r2SCAN+rVV10 predicts that CaInI3 [Cmcm] has a formation energy per atom of -1.30 eV/atom.
r2SCAN gives Bi6O8S [R-3] a formation energy per atom of -1.18 eV/atom.
r2SCAN+rVV10 gives B2 SrTe a formation energy per atom of -1.79 eV/atom.
r2SCAN gives YTaC2 [R-3m] a formation energy per atom of -0.63 eV/atom.